DFT results

low-density a-InGaZnO4 (ρ = 5.53 g/cm³), Zn atom (neighbours O at 1.87, 1.91, 2.09 and 2.35 Å; H at 1.82 Å; nearest metal Ga at 3.08 Å; 1.82 Å from the defect) at interstitial H (charge 0; as H on metal; nearest metals Zn at 1.8 Å, Zn at 1.8 Å, Zn at 3.4 Å, Zn at 3.4 Å and Ga at 3.5 Å) by LAK on r2SCAN geometries (remark: a learned potential made the glass; this form is never the stable one in HSE06) → site-projected s spin magnetisation (PAW sphere) -0.012 electrons, p-orbital spin population in the atom's PAW sphere 0.009 electrons, l = 2 spin population in the atom's PAW augmentation sphere 0.067 electrons
a-InGaZnO (In:Ga:Zn = 2:1:2), Zn atom (neighbours O at 1.95, 1.97 and 2.04 Å; nearest metal Zn at 2.82 Å; 1.81 Å from the defect) with the most spin in its sphere at an O vacancy (charge +1; the missing O was bonded to 2 In and 2 Zn; nearest metals Zn at 1.8 Å, Zn at 1.9 Å, In at 2.2 Å, In at 2.6 Å and Ga at 3.3 Å) by r2SCAN (remark: a learned potential made the glass; it may ionize in a larger cell; this form is never the stable one in HSE06) → site-projected s spin magnetisation (PAW sphere) 0.050 electrons, p-orbital spin population in the atom's PAW sphere 0.045 electrons, l = 2 spin population in the atom's PAW augmentation sphere 0.008 electrons
a-InGaZnO (In:Ga:Zn = 1:3:2), O atom (neighbours Ga at 1.82 Å (which has 3 O), Ga at 1.87 Å (4 O), Zn at 1.96 Å (4 O); 2.89 Å from the defect) at an O vacancy (charge +1; the missing O was bonded to 3 Ga; nearest metals Ga at 1.7 Å, Ga at 1.9 Å, Ga at 2.2 Å, Ga at 3.4 Å and Ga at 3.5 Å) by LAK on r2SCAN geometries (remark: a learned potential made the glass; this form is never the stable one in HSE06) → site-projected s spin magnetisation (PAW sphere) 0.004 electrons, p-orbital spin population in the atom's PAW sphere 0.062 electrons
amorphous In-Ga-Zn oxide (In:Ga:Zn = 4:2:3), In atom (neighbours O at 2.02, 2.10, 2.16, 2.18 and 2.20 Å; nearest metal Ga at 3.04 Å; 3.14 Å from the defect) at interstitial H (charge 0; as H on metal; nearest metals Zn at 1.8 Å, Ga at 2.6 Å, Zn at 2.8 Å, In at 2.8 Å and In at 3.1 Å) by r2SCAN (remark: a learned potential made the glass; the structure isn't a minimum in HSE06; this form is never the stable one in HSE06) → site-projected s spin magnetisation (PAW sphere) -0.001 electrons, p-orbital spin population in the atom's PAW sphere -0.001 electrons, l = 2 spin population in the atom's PAW augmentation sphere 0.000 electrons
amorphous indium gallium oxide with an atomic In:Ga ratio of 1:1, O atom (neighbours Ga at 1.85 Å (which has 4 O), Ga at 1.86 Å (3 O), In at 2.16 Å (5 O); 2.89 Å from the defect) at an O vacancy (charge +1; the missing O was bonded to 3 Ga; nearest metals Ga at 2.0 Å, Ga at 2.0 Å, Ga at 2.4 Å, In at 3.4 Å and Ga at 3.7 Å) by r2SCAN (remark: a learned potential made the glass; it may ionize in a larger cell; this form is never the stable one in HSE06) → site-projected s spin magnetisation (PAW sphere) 0.010 electrons, p-orbital spin population in the atom's PAW sphere 0.038 electrons
a-InGaZnO (In:Ga:Zn = 3:1:2), H atom (neighbours Zn at 1.75 Å (which has 4 O), Zn at 1.90 Å (4 O); nearest O at 2.20 and 2.38 Å) with the most spin in its sphere at interstitial H (charge 0; as H on metal; nearest metals Zn at 1.7 Å, Zn at 1.9 Å, In at 2.7 Å, Ga at 3.1 Å and In at 3.3 Å) by HSE06 on r2SCAN geometries (remark: a learned potential made the glass; the structure isn't a minimum in HSE06; this form is never the stable one in HSE06) → site-projected s spin magnetisation (PAW sphere) 0.236 electrons
non-crystalline Ga2O3, Ga atom (neighbours O at 1.90, 1.93, 1.94, 1.98 and 2.01 Å; nearest metal Ga at 2.81 Å; 5.56 Å from the defect) at interstitial H (charge 0; as a hydroxyl; nearest metals Ga at 2.4 Å, Ga at 2.6 Å, Ga at 2.6 Å, Ga at 3.2 Å and Ga at 3.2 Å) by HSE06 on r2SCAN geometries (remark: a learned potential made the glass; this form is never the stable one in HSE06) → site-projected s spin magnetisation (PAW sphere) 0.004 electrons, p-orbital spin population in the atom's PAW sphere 0.002 electrons, l = 2 spin population in the atom's PAW augmentation sphere 0.001 electrons
amorphous gallium zinc oxide with an atomic Ga:Zn ratio of 1:5, Zn atom (neighbours O at 1.90, 1.93, 1.99 and 2.00 Å; nearest metal Zn at 2.74 Å; 4.1 Å from the defect) at an O vacancy holding one H (charge 0; as H on metal; the missing O was bonded to 1 Ga and 3 Zn; nearest metals Ga at 1.7 Å, Zn at 2.0 Å, Zn at 2.0 Å, Zn at 2.2 Å and Zn at 3.1 Å) by HSE06 on r2SCAN geometries (remark: a learned potential made the glass; this form is never the stable one in HSE06) → site-projected s spin magnetisation (PAW sphere) 0.002 electrons, p-orbital spin population in the atom's PAW sphere 0.002 electrons, l = 2 spin population in the atom's PAW augmentation sphere 0.001 electrons
amorphous indium zinc oxide with an atomic In:Zn ratio of 1:2, Zn atom (neighbours O at 2.00, 2.01, 2.08, 2.21 and 2.35 Å; H at 1.81 Å; nearest metal Zn at 3.01 Å; 1.81 Å from the defect) at interstitial H (charge 0; as H on metal; nearest metals Zn at 1.8 Å, Zn at 1.8 Å, Zn at 1.9 Å, Zn at 2.8 Å and In at 3.2 Å) by r2SCAN (remark: a learned potential made the glass; this form is never the stable one in HSE06) → site-projected s spin magnetisation (PAW sphere) -0.004 electrons, p-orbital spin population in the atom's PAW sphere 0.002 electrons, l = 2 spin population in the atom's PAW augmentation sphere 0.052 electrons
a-InGaZnO (In:Ga:Zn = 1:1:4), O atom (neighbours Ga at 1.85 Å (which has 3 O), Ga at 1.85 Å (4 O), Zn at 1.99 Å (4 O); 3.13 Å from the defect) at an O vacancy (charge +1; the missing O was bonded to 1 Ga and 2 Zn; nearest metals Ga at 1.8 Å, Zn at 2.0 Å, Zn at 2.3 Å, Zn at 3.1 Å and Zn at 3.1 Å) by r2SCAN (remark: a learned potential made the glass; this form is never the stable one in HSE06) → site-projected s spin magnetisation (PAW sphere) 0.005 electrons, p-orbital spin population in the atom's PAW sphere 0.050 electrons
amorphous gallium zinc oxide with an atomic Ga:Zn ratio of 5:1, Ga atom (neighbours O at 1.85, 1.88 and 1.89 Å; nearest metal Zn at 2.91 Å; 1.8 Å from the defect) with the most spin in its sphere at an O vacancy (charge +1; the missing O was bonded to 2 Ga and 2 Zn; nearest metals Ga at 1.8 Å, Zn at 2.0 Å, Zn at 2.2 Å, Ga at 2.3 Å and Ga at 3.2 Å) by HSE06 on r2SCAN geometries (remark: a learned potential made the glass; this form is never the stable one in HSE06) → site-projected s spin magnetisation (PAW sphere) 0.134 electrons, p-orbital spin population in the atom's PAW sphere 0.102 electrons, l = 2 spin population in the atom's PAW augmentation sphere 0.008 electrons
amorphous indium gallium oxide with an atomic In:Ga ratio of 1:5, In atom (neighbours O at 2.08, 2.09, 2.10, 2.22 and 2.38 Å; nearest metal Ga at 2.92 Å; 2.24 Å from the defect) at an O vacancy (charge +1; the missing O was bonded to 2 In and 2 Ga; nearest metals Ga at 2.1 Å, In at 2.2 Å, In at 2.2 Å, Ga at 2.6 Å and Ga at 3.1 Å) by LAK on r2SCAN geometries (remark: a learned potential made the glass; this form is never the stable one in HSE06) → site-projected s spin magnetisation (PAW sphere) 0.042 electrons, p-orbital spin population in the atom's PAW sphere 0.039 electrons, l = 2 spin population in the atom's PAW augmentation sphere 0.011 electrons
a-InGaZnO (In:Ga:Zn = 1:2:1), O atom (neighbours Ga at 1.84 Å (which has 4 O), Ga at 1.92 Å (4 O), Zn at 2.02 Å (4 O); 2.56 Å from the defect) at interstitial H (charge 0; as H on metal; nearest metals Zn at 1.7 Å, Ga at 2.5 Å, Ga at 2.8 Å, Ga at 2.9 Å and In at 2.9 Å) by r2SCAN (remark: a learned potential made the glass; this form is never the stable one in HSE06) → site-projected s spin magnetisation (PAW sphere) 0.003 electrons, p-orbital spin population in the atom's PAW sphere 0.053 electrons
a-InGaZnO (In:Ga:Zn = 2:1:3), Zn atom (neighbours O at 1.87, 1.98, 1.98 and 2.06 Å; nearest metal Zn at 2.60 Å; 4.36 Å from the defect) at interstitial H (charge 0; as H on metal; nearest metals Zn at 1.7 Å, Zn at 1.8 Å, Zn at 2.1 Å, Zn at 3.5 Å and Ga at 3.5 Å) by LAK on r2SCAN geometries (remark: a learned potential made the glass; the structure isn't a minimum in HSE06; this form is never the stable one in HSE06) → site-projected s spin magnetisation (PAW sphere) -0.007 electrons, p-orbital spin population in the atom's PAW sphere -0.003 electrons, l = 2 spin population in the atom's PAW augmentation sphere 0.047 electrons
amorphous gallium zinc oxide with an atomic Ga:Zn ratio of 1:1, Ga atom (neighbours O at 1.84, 1.84, 1.85 and 1.95 Å; H at 1.96 Å; nearest metal Zn at 2.84 Å; 1.96 Å from the defect) at an O vacancy holding one H (charge 0; as H on metal; the missing O was bonded to 1 Ga and 2 Zn; nearest metals Ga at 1.6 Å, Zn at 1.7 Å, Zn at 2.3 Å, Ga at 3.2 Å and Ga at 3.4 Å) by r2SCAN (remark: a learned potential made the glass; this form is never the stable one in HSE06) → site-projected s spin magnetisation (PAW sphere) -0.001 electrons, p-orbital spin population in the atom's PAW sphere 0.001 electrons, l = 2 spin population in the atom's PAW augmentation sphere 0.003 electrons
amorphous gallium zinc oxide with an atomic Ga:Zn ratio of 1:2, Zn atom (neighbours O at 1.96, 1.98, 1.99 and 2.02 Å; nearest metal Zn at 2.91 Å; 2.9 Å from the defect) at interstitial H (charge 0; as H on metal; nearest metals Zn at 1.6 Å, Zn at 1.7 Å, Ga at 2.6 Å, Zn at 2.7 Å and Zn at 2.9 Å) by HSE06 on r2SCAN geometries (remark: a learned potential made the glass; the structure isn't a minimum in HSE06; this form is never the stable one in HSE06) → site-projected s spin magnetisation (PAW sphere) -0.002 electrons, p-orbital spin population in the atom's PAW sphere -0.003 electrons, l = 2 spin population in the atom's PAW augmentation sphere 0.003 electrons